Computed values

5-layer stack of H-MoTe2 in AbA BcB CaC AbA CaC stacking, bottom-up stacking notation, uppercase anions / HSE06 on r²SCAN+rVV10 geometries (remark: not checked against measurements) / calculated energy band gap 1.30 eV
beryllium-doped HfO2 in the polar Pca2_1 phase, Be on 3.12% of cation sites with compensating V_O on 1.56% of O sites, 0% biaxial strain relative to the polar phase's (111) plane, lowest-energy orientation for this phase, one Hf31BeO63 SQS cell / HSE06 on r²SCAN+rVV10 geometries (remark: not checked against measurements) / calculated energy band gap (counting any defect levels) 5.40 eV
α-In2Se3-type AlGaTe3 monolayer ordered Te-Al-Te-Ga-Te upward, polar initial geometry, 4-coordinated metal lower and 6-coordinated metal upper, then relaxed / LDA (remark: not checked against measurements; rough, as the gap is nearly or fully closed; the polar form is unstable; another form is lower than the polar one) / calculated energy band gap 0.06 eV
polar o-Hf0.5Zr0.5O2 co-doped on the cation sublattice with Ga (3.12%) and P (3.12%), σ = 0, Hf15Zr15GaPO64 SQS (one configuration), lowest path found for P reversal of 32 f.u., no constraint on the path / HSE06 on r²SCAN+rVV10 geometries / calculated energy band gap (at the transition state) 5.41 eV
strontium-doped Hf0.5Zr0.5O2 in the polar Pca2_1 phase, Sr on 3.12% of cation sites with compensating V_O on 1.56% of O sites, (111) thin film, in-plane biaxial strain -2%, one Zr16Hf15SrO63 quasirandom supercell, homogeneous ferroelectric switching along the polar/spacer layer-exchange path / HSE06 on r²SCAN+rVV10 geometries / calculated energy band gap (at the transition state) 5.33 eV
perovskite BaZrO3 with 1 Na for Ba and 1 F for O in 8 formula units, lowest arrangement found, stress-free, space group Amm2 / DD-PBE0 on r²SCAN+rVV10 geometries (remark: not checked against measurements) / calculated energy band gap 5.19 eV
rock-salt GaN co-doped with 4.17 at.% Zn and 4.17 at.% Sn (cation basis), fully relaxed Ga44Zn2Sn2N48 supercell, one special quasi-random structure / r²SCAN+rVV10 (remark: the same calculation in HSE06 missed its lab check) / calculated energy band gap (counting any defect levels) 0.86 eV
anatase TiO2 co-doped with 1 In and 1 V on Ti sites per 16 formula units, stress-free P1 structure, lowest-energy arrangement identified / DD-PBE0 on r²SCAN+rVV10 geometries (remark: not checked against measurements) / calculated energy band gap 3.38 eV
tetragonal (P42/nmc) HfO2 with Sc on 3.12% of the cation sites and V on 3.12% of the cation sites, stress-free, one quasi-random Hf30ScVO64 cell / HSE06 (remark: not checked against measurements; the tetragonal cell is distorted, and is tetragonal only on average) / calculated energy band gap (counting any defect levels) 3.97 eV
indium-doped wurtzite GaN (16.7% of cation sites), (0001) layer, -2% biaxial strain, one quasi-random Ga40In8N48 structure, lowest polarization-inversion path found with no constraint on the path, 48 formula units / HSE06 on r²SCAN+rVV10 geometries / calculated energy band gap (at the transition state) 2.71 eV
6-layer WS2 stack with AbA CaC AbA BcB CaC AbA stacking, bottom-up stacking notation, uppercase anions / rev-vdW-DF2 (remark: not checked against measurements) / calculated energy band gap 0.99 eV
perovskite CaTiO3 with 4 Nd for Ca and 4 Al for Ti in 8 formula units, one quasi-random cell, stress-free, space group P1 / DD-PBE0 on r²SCAN+rVV10 geometries (remark: not checked against measurements; 4f levels left out) / calculated energy band gap 4.32 eV
antipolar orthorhombic (Pbca) ZrO2 with Be on 3.12% of the cation sites and compensating vacancies on 1.56% of the O sites, clamped to the polar phase's (111) plane at +2% biaxial strain, in its own lowest orientation, one quasi-random Zr31BeO63 cell / r²SCAN+rVV10 (remark: not checked against measurements) / calculated energy band gap (counting any defect levels) 4.13 eV
calcium- and titanium-codoped wurtzite AlN, with 16.7% and 16.7% of cation sites occupied, respectively, (0001) layer, +1% biaxial strain, one quasi-random Al32Ca8Ti8N48 structure, lowest polarization-inversion path found with no constraint on the path, 48 formula units / HSE06 on r²SCAN+rVV10 geometries / calculated energy band gap (at the transition state) 2.68 eV
parallel bilayer GaS with AbbA BccB stacking, strain: +4% biaxial, stacking order: bottom → top, anions: uppercase / HSE06 on r²SCAN+rVV10 geometries (remark: not checked against measurements) / calculated energy band gap 2.24 eV
TiO2/SnO2 superlattice (anatase structure, (100) orientation), 2 and 2 cation planes in turn, stress-free, space group Pmna / DD-PBE0 on r²SCAN+rVV10 geometries (remark: not checked against measurements) / calculated energy band gap 4.92 eV
wurtzite-type MgO supercell (16 f.u.) with 4 Zn substituting for Mg, SQS, no configurational averaging, zero stress, space group: P1 / HSE06 on r²SCAN+rVV10 geometries (remark: not checked against measurements; the wurtzite cell's phonons weren't tested) / calculated energy band gap 4.40 eV
a bilayer of ZrSSe (S-Zr-Se from the bottom) on ZrSe2 in AbC BaC stacking, sites lettered from the bottom, anions in capitals, strained to a common lattice / r²SCAN+rVV10 (remark: not checked against measurements) / calculated energy band gap 0.73 eV
(Al, P):HfO2, antipolar orthorhombic Pbca, Al/(all cations) = 9.38%, P/(all cations) = 9.38%, fully relaxed Hf26Al3P3O64 supercell, one special quasi-random structure / HSE06 on r²SCAN+rVV10 geometries (remark: not checked against measurements) / calculated energy band gap (counting any defect levels) 5.35 eV
Pr-substituted Pbca HfO2 (antipolar orthorhombic), Pr/(all cations) = 6.25%, compensating O vacancy site fraction = 1.56%, fully relaxed Hf30Pr2O63 supercell, one special quasi-random structure / r2SCAN (remark: not checked against measurements; 4f levels left out) / calculated energy band gap (counting any defect levels) 4.62 eV
neodymium-doped HfO2 in the polar Pca2_1 phase, Nd on 6.25% of cation sites with compensating V_O on 1.56% of O sites, 0% biaxial strain relative to the polar phase's (111) plane, lowest-energy orientation for this phase, one Hf30Nd2O63 SQS cell / HSE06 on r²SCAN+rVV10 geometries (remark: not checked against measurements; 4f levels left out) / calculated energy band gap (counting any defect levels) 4.94 eV
lutetium-doped ZrO2 in the polar Pca2_1 phase, Lu on 6.25% of cation sites with compensating V_O on 1.56% of O sites, 0% biaxial strain relative to the polar phase's (111) plane, lowest-energy orientation for this phase, one Zr30Lu2O63 SQS cell / PBEsol (remark: not checked against measurements) / calculated energy band gap (counting any defect levels) 3.34 eV
superlattice of alternating rutile TiO2 and ZrO2 layers in the (101) orientation, 3/1 cation-plane stacking, zero stress, P21/c symmetry / DD-PBE0 on r²SCAN+rVV10 geometries (remark: not checked against measurements; the rutile cell can't hold a distortion that may lower it) / calculated energy band gap 3.34 eV
ZrSSe (Se/Zr/S, bottom to top) atop monolayer HfSe2, AbC BaC stacking, anion positions in capital letters, lowest plane first, strained to remove the lattice mismatch / HSE06 on r²SCAN+rVV10 geometries (remark: not checked against measurements) / calculated energy band gap 1.13 eV
perovskite-phase BaZrO3 with In occupying 1 of the Zr sites and F occupying 1 of the O sites in 8 formula units, lowest-energy configuration found, zero stress, space group Pm / HSE06 on r²SCAN+rVV10 geometries (remark: not checked against measurements; its symmetry isn't settled) / calculated energy band gap 4.71 eV
zinc-blende-type AlN alloyed with Be and Sn at cation fractions of 12.5% and 12.5%, respectively, fully relaxed Al36Be6Sn6N48 supercell, one special quasi-random structure / r2SCAN (remark: the same calculation in HSE06 missed its lab check) / calculated energy band gap (counting any defect levels) 2.97 eV
zinc-blende-type AlN alloyed with Mg and Mo at cation fractions of 37.5% and 12.5%, respectively, fully relaxed Al24Mg18Mo6N48 supercell, one special quasi-random structure / PBEsol (remark: the same calculation in HSE06 missed its lab check) / calculated energy band gap (counting any defect levels) 0.49 eV
polar orthorhombic Hf0.5Zr0.5O2 (S.G. 29, Pca21), 3.12% O site vacancies, uncompensated, +2% biaxial strain relative to the polar phase's (111) plane, lowest-energy orientation for this phase, one Hf16Zr16O62 SQS cell / HSE06 on r²SCAN+rVV10 geometries (remark: not checked against measurements) / calculated energy band gap (counting any defect levels) 2.26 eV
polar orthorhombic (Pca21) HfO2 with S on 3.12% of the anion sites, stress-free, Hf32O62S2 cell / LDA (remark: not checked against measurements) / calculated energy band gap (counting any defect levels) 2.73 eV
anatase TiO2 with 1 In for Ti and 1 Sb for Ti in 16 formula units, lowest arrangement found, stress-free, space group P1 / DD-PBE0 on r²SCAN+rVV10 geometries (remark: not checked against measurements) / calculated energy band gap 3.69 eV
La-substituted Pbca Hf0.5Zr0.5O2 (antipolar orthorhombic), La/(all cations) = 12.5%, compensating O vacancy site fraction = 3.12%, 0% biaxial strain relative to the polar phase's (001) plane, lowest-energy orientation for this phase, one Hf14Zr14La4O62 SQS cell / HSE06 on r²SCAN+rVV10 geometries (remark: not checked against measurements) / calculated energy band gap (counting any defect levels) 5.31 eV
strontium-doped Hf0.5Zr0.5O2 in the polar Pca2_1 phase, Sr on 6.25% of cation sites with compensating V_O on 3.12% of O sites, (001) film, +2% biaxial strain, Hf15Zr15Sr2O62 SQS cell, homogeneous polarization switching via Pbcm with O crossing the cation planes / HSE06 on r²SCAN+rVV10 geometries / calculated energy band gap (at the transition state) 4.90 eV